{"compound": "silicon", "space_group": "Fd-3m, No. 227", "system": "interstitial As in the core of the full 60° dislocation, Burgers vector 1/2⟨110⟩, line along ⟨110⟩, glide plane (111), core structure: glide set, with a 5/7 ring and its core atoms paired along the line, one defect per 15.4 Å of line", "method": "HSE06 on r²SCAN geometries", "remark": "the same calculation in r2SCAN missed its lab check", "dislocation binding energy of the defect with charge 0, positive if attractive [eV]": 2.81, "dislocation binding energy of the defect with charge -1, positive if attractive [eV]": 2.91}
{"compound": "amorphous In-Ga-Zn oxide (In:Ga:Zn = 3:1:2)", "system": "In atom (with a share of the trapped electrons; neighbours O at 2.03, 2.13, 2.13, 2.30 and 2.40 Å; nearest metal In at 2.90 Å; 2.17 Å from the defect) at an O vacancy (charge 0; the missing O was bonded to 4 In; nearest metals In at 2.0 Å, In at 2.1 Å, In at 2.2 Å, In at 2.6 Å and Ga at 3.5 Å)", "method": "r²SCAN ΔSCF", "remark": "not checked against measurements; a learned potential made the glass; includes a lasting rearrangement of the glass", "In 3d BE shift vs. mean In BE of the defect-free film [eV]": -0.41}
{"compound": "extra silver atom in amorphous hydrogenated silicon carbide (a-SiC:H) with H content of 42%", "system": "q = +1, EF = Eg/2 above the VBM, average of the lowest-energy sites of all cells", "method": "r²SCAN", "remark": "not checked against measurements; the glass is a bond-switching model", "insertion energy relative to bulk Ag [eV]": 2.50, "E_sol vs. isolated Ag atom [eV]": -0.37}
{"compound": "Σ = 5 (310) symmetric tilt boundary about [001] in fcc copper decorated with substitutional nickel", "system": "GB coverage of one Ni atom per 0.20 nm², uniaxial strain along the GB normal at 0 K with no lateral strain, 40-site bicrystal supercell, shortest dimension 3.6 Å, 12 Å between GBs, zero strain at the solute-free bicrystal length, positive in tension", "method": "GGA-PBEsol", "remark": "the boundary hardly binds this guest, so it's unlikely to reach this coverage", "normal traction at 15.75% strain [GPa]": 18.6}
{"compound": "Si2H6(ad) → 2 SiH3(ad) on Si-terminated NiSi2(111), precovered with 15.6 Ni per nm²", "system": "in-plane cell area 1.15 nm²", "method": "optB88-vdW//rev-vdW-DF2", "remark": "the same calculation in rev-vdW-DF2 missed its lab check on clean surfaces' barriers; the surface itself rearranges; an adsorbate has partly split", "forward activation barrier from the adsorbed reactant [eV]": 0.44}
{"compound": "Ru(0001) (clean)", "system": "band of the Si-C stretch of CH3 bonded to Si (mixed with the rock of CH3 bonded to Si; the higher in wavenumber of 2 such; one mode per cell) at the reacting site after the step SiMe3* → SiMe2* + Me* (earlier: SiMe3(NMe2) dissociates at its bond to NMe2), in-plane cell area of 1.0 nm²", "method": "GGA-PBEsol", "remark": "not checked against measurements; the product may have lower forms", "per-cell infrared absorption intensity for light polarized normal to the surface [km/mol]": 0.1}
{"compound": "wurtzite aluminum nitride", "system": "Sc_Al-V_N associate, ground-state structure at each charge state q", "method": "r²SCAN", "remark": "not checked against measurements", "lowest principal value of the elastic dipole tensor for q = +1, EF = E_VBM (positive = expansive) [eV]": 3.1, "second-largest principal value of the elastic dipole tensor Pij at q = +1 with the Fermi level at the valence band edge (positive sign for expansion) [eV]": 5.9, "largest principal value of the elastic dipole tensor in charge state +1 with the Fermi level at the VBM (positive for lattice expansion) [eV]": 8.8}
{"compound": "IrAl", "space_group": "Pm-3m, No. 221", "system": "Re_Ir", "method": "PBEsol on r²SCAN geometries", "remark": "not checked against measurements; may not be converged with the cell's size", "Re impurity formation energy, referenced to bulk Re and bulk Ir [eV]": 0.89}
{"compound": "rutile germanium dioxide", "system": "Pt_Ge, net spin moment: 1 μB for charge +1, 0 μB for charge 0", "method": "r²SCAN", "remark": "from an extrapolated curve; such barriers missed their lab check, and real ones can be far lower", "Eb (Marcus), electron capture, q = +1 [eV]": 1.57, "height of the crossing point above the initial-state minimum in the configuration coordinate diagram, hole capture at q = 0 [eV]": 0.12, "Marcus barrier for valence-band hole capture by the 0 charge state [eV]": 0.12}
{"compound": "alpha-tellurium dioxide", "space_group": "P4_12_12, No. 92", "system": "Gd_Te", "method": "HSE", "minimum Gd–O interatomic distance in charge state -1 [Å]": 2.24, "Gd dopant offset from the lattice site at q = -1 [Å]": 0.46}
{"compound": "reaction Cu(hfac)2(g) + 4 Al(CH3)2Cl(g) → CuAl(s) + 2 Al(hfac)Cl2(g) + Al(CH3)3(g) + 5 CH3(g)", "system": "hfac: hexafluoroacetylacetonate", "method": "ωB97M(2) with measured sublimation enthalpies and rev-vdW-DF2's formation energy of the solid", "remark": "the same calculation in ωB97M-V missed its lab check", "298 K reaction enthalpy [eV]": 4.11}
{"compound": "rearranged a-Si3N4 slab with NH2 and NH species", "system": "one impact of a neutral 25 eV He atom, incident along the normal, aimed at a point 0.1 Å from the highest Si atom, on a line that passes 0.60 Å from H 0.7 Å above the top and 0.66 Å from N at the top, slab at 0 K", "method": "r²SCAN molecular dynamics", "remark": "not checked against measurements; a longer run might end differently; one trajectory, not a mean; a learned potential made the glass", "number of broken bonds remaining in the slab": 0.00}
{"compound": "zirconium nitride", "space_group": "Fm-3m, No. 225", "system": "germanium diffusing by the vacancy mechanism, substituting for N, as a complex with a vacant N site", "method": "r²SCAN", "germanium Bader net charge in the minimum-energy state [e]": -1.68, "Ge magnetic moment in the lowest-energy configuration [μB]": 0, "defect relaxation volume in the ground state [Å³]": 15.2, "shortest Ge-Zr distance in the lowest-energy state [Å]": 2.45}
{"compound": "As vacancy with added F near the interface of Al2O3 on InAs(001) terminated by In", "system": "2.0 Å inside InAs from interface 1, the cation-terminated top InAs (001) surface capped by Al2O3", "method": "HSE", "remark": "one site in one model; includes a wider rearrangement of the stack; the defect moves or rebonds away from this site; its depth differs with its charge; not checked against measurements", "energy gained by binding F, relative to interstitial F 7.3 Å into InAs, for EF at the InAs valence-band edge [eV]": 1.1, "Eb (positive = bound) vs. F_i at 7.3 Å depth in InAs, EF = (EV + EC)/2 of InAs [eV]": 1.24}
{"compound": "Hf on Si's site near the interface of Hf0.5Zr0.5O2/SiO2 on Si(001)", "system": "0.8 Å into the amorphous SiO2 from interface 2, the first interface of SiO2 with Hf0.5Zr0.5O2, at a site bonded to 4 O", "method": "HSE", "remark": "one site in one model; shallow levels aren't counted", "q for all EF within the Si band gap [e]": 0.00}
{"compound": "gas-phase reaction between TiBr4 and GeH3 yielding TiBr3 and GeH3Br by abstraction", "method": "ωB97X-D3(BJ)", "Ti Hirshfeld charge (first product) [e]": 0.40, "length of the newly formed Ge–Br bond in the second product [Å]": 2.30, "Mayer bond order between the newly bonded Ge and Br atoms in the second product": 1.01, "Hirshfeld charge of the germanium atom in the second product [e]": 0.30}
{"compound": "a-In–Ga–Zn–O with cation ratio In:Ga:Zn = 10:1:1", "system": "In atom (bonded to 5 O; 3.94 Å from the defect) at an O vacancy holding one H (charge +1; as H on metal; the missing O was bonded to 3 In and 1 Zn; nearest metals In at 2.2 Å, In at 2.3 Å, Zn at 2.7 Å, In at 2.7 Å and Zn at 3.6 Å)", "method": "r²SCAN", "remark": "not checked against measurements; a learned potential made the glass; without the cell's charged background, about 0.2 eV higher per unit of positive charge; with the core hole its sign may differ", "initial-state indium 1s core-electron binding energy minus its mean value in the film without defects [eV]": 0.02, "initial-state In 1s core-level binding energy shift relative to the same atom in the defect-free structure [eV]": 0.04}
{"compound": "perovskite compound NaTaO3", "system": "film orientation: (111), biaxial strain: +2%, SG: P21/c", "method": "DD-PBE0 on r²SCAN+rVV10 geometries", "remark": "not checked against measurements", "calculated Eg [eV]": 4.32}
{"compound": "O substituting for N at the Σ13 (510)[001] symmetric tilt grain boundary in rock-salt TiN", "system": "Γ = 1/0.91 atoms/nm²", "method": "GGA-PBEsol", "remark": "not checked against measurements", "Δ(2γ_int) per solute atom in the Rice-Wang model, solute at its most stable site on either fracture surface (negative = embrittling) [eV]": -0.34}
{"compound": "amorphous InGaO_x (In/Ga = 3/1)", "system": "O atom (bonded to 3 In and 1 Ga; 3.43 Å from the defect) at an O vacancy holding two H (charge 0; as two H on metals; the missing O was bonded to 3 In and 1 Ga; nearest metals Ga at 2.1 Å, In at 2.2 Å, In at 2.2 Å, In at 2.3 Å and In at 3.6 Å)", "method": "r²SCAN", "remark": "not checked against measurements; a learned potential made the glass; with the core hole its sign may differ", "initial-state oxygen 1s core-electron binding energy minus its mean value in the film without defects [eV]": 0.16, "initial-state O 1s core-level binding energy shift relative to the same atom in the defect-free structure [eV]": 0.01}
{"compound": "surface-hydroxylated m-HfO2(001) (7.6 OH_br/nm²)", "system": "C atom (bonded to 3 H and C; one of 2 alike) of intact adsorbed iPrOH, adsorbed at an areal density of 0.95/nm²", "method": "PBEsol ΔSCF on r²SCAN+rVV10 geometries", "remark": "not checked against measurements", "core-level C 1s binding-energy shift relative to C bonded to 3 H and C in gaseous iPrOH, a mean over 2 such atoms [eV]": -0.23}
{"compound": "Si vacancy near the Al2O3/4H-SiC(0001) interface", "system": "4.0 Å deep in 4H-SiC from interface 2, Al2O3 on the (000-1) C face, 4-fold C-coordinated site", "method": "HSE", "remark": "one site in one model; a metastable level; the defect moves or rebonds away from this site; includes a wider rearrangement of the stack; involves a charge that breaks a bond of the interface's own; a broken-symmetry spin state; this method missed its lab check; includes rebonding", "ε_vert(0 → -1) − E_VBM of 4H-SiC [eV]": 2.98, "reorganization energy in the final charge state, q = 0 → -1 [eV]": 0.92, "ΔQ = (Σ mi ΔR_i²)^½ between charge states 0 and -1 [amu^½ Å]": 17.2}
{"compound": "the gas-phase protolysis WH2(O)F2 + H2 → WH3(O)F + HF", "method": "ωB97M-V//ωB97X-D3(BJ) (ωB97X-V for some structures)", "remark": "this method missed its lab check on activation energies", "enthalpy barrier at 298 K with respect to the free reactants on the singlet potential energy surface [kJ mol⁻¹]": 112.0}
{"compound": "aqueous cleavage of the Si-O bond of Si((CH2)3NH2)(OH)2-OSiH3 (a cluster model of a low-k film or a silane's monolayer) by water (helped by H3PO4)", "system": "3 additional explicit water molecules, 1 M etchant, associative mechanism", "method": "PBE0-D3(BJ)/SMD//B3LYP-D4", "remark": "this method missed its lab check; the change with temperature is unreliable", "log10 of the Eyring rate constant per bond (s⁻¹) at 80 °C and 1 M etchant": 2.1, "log10 of the Eyring rate constant per bond (s⁻¹) at 160 °C and 1 M etchant": 3.9}
{"compound": "α-cristobalite SiO2(101) surface with 4.9 single silanol groups/nm²", "system": "reaction O-InMe2* + H2O2 → O-InMe(OMe)* + H2O (oxidant's insertion; following O-H* + InMe3 → O-InMe2* + CH4; the grafted In is bonded to one O and one OH of the surface), in-plane supercell area of 1.63 nm²", "method": "rev-vdW-DF2//r²SCAN+rVV10", "remark": "not checked against measurements; a higher saddle may lie on the way; other bonds change too", "Ea (from the adsorbed state) [eV]": 0.88, "ETS relative to the separated reactants [eV]": 0.09, "ΔE‡_rev (from an intermediate) [eV]": 4.20}
{"compound": "hexagonal gallium nitride", "system": "Cd_Ga-Zn_Ga associate, M_tot = 1 μ_B at q = -1, M_tot = 0 μ_B at q = -2, metastable state at q = -2", "method": "HISS + one-dimensional multiphonon theory with HSE06 coupling", "remark": "the pair isn't bound at some charges; from an extrapolated curve; other routes probably dominate; such values missed their lab check badly, and real capture can be far faster", "hole capture cross-section σp at room temperature via direct multiphonon emission, defect charge q = -2 before capture [cm²]": 7.6e-18}
{"compound": "reactant complex (RC) of the oxidative addition RhCl(CO)2(g) + SiHCl3(g) → RhH(SiCl3)Cl(CO)2(g)", "system": "S = 0", "method": "ωB97M-V//ωB97X-D3(BJ)", "remark": "not checked against measurements", "enthalpy relative to the separated reactants at 298 K [kJ mol⁻¹]": -63.9}
{"compound": "bare Au(111)", "system": "ordered monolayer of the carboxylic acid C7HF5O2 (R-COOH → RCOO* + ½ H2, R = pentafluorophenyl), 2.75 molecules per nm², 1 per cell", "method": "rev-vdW-DF2", "remark": "without the herringbone reconstruction", "average number of bonds to the surface [per molecule]": 2, "average adsorbate–substrate bond length d(O–Au) [Å]": 2.28}
{"compound": "amorphous Ga-Zn oxide (Ga:Zn = 5:1)", "system": "Zn atom (bonded to 5 O; 3.53 Å from the defect) at an O vacancy (charge 0; the missing O was bonded to 3 Ga; nearest metals Ga at 1.5 Å, Ga at 1.6 Å, Ga at 2.3 Å, Ga at 3.4 Å and Ga at 3.4 Å)", "method": "HSE06 on r²SCAN geometries", "remark": "such values missed their lab check; a learned potential made the glass; the sign means little, as η is near 1", "C_Q(⁶⁷Zn) [MHz]": 12.9}
{"compound": "niobium nitride", "space_group": "P-6m2, No. 187", "system": "Rh_N", "method": "r²SCAN", "q_Bader(Rh) [e]": -0.97, "atomic magnetic moment of rhodium [μB]": 0, "V_rel [Å³]": 14.8, "d_min(Rh-Nb) [Å]": 2.39, "d_min(Rh-N) [Å]": 2.93}
{"compound": "dinickel silicide", "space_group": "Pnma, No. 62", "system": "Co_Ni, most favorable crystallographically distinct site, rich conditions limited only by the pure elements or spontaneous vacancies, no other intermetallics or compounds included", "method": "r²SCAN", "remark": "not checked against measurements", "solution energy of Co under Ni-rich conditions, relative to bulk Co [eV]": 0.25, "solution energy of Co under Si-rich conditions, relative to bulk Co [eV]": -0.54}
{"compound": "bare hexagonal La2O3(0001)", "system": "band of the Hf-O stretch of O bonded to Hf and two La (one mode per cell) at the reacting site after the step HfCl4 → HfCl3* + Cl*, 1.2 nm² cell", "method": "rev-vdW-DF2", "remark": "not checked against measurements; other bonds also changed, which the equation doesn't show; the product may have lower forms", "per-cell infrared absorption intensity for light polarized normal to the surface [km/mol]": 99}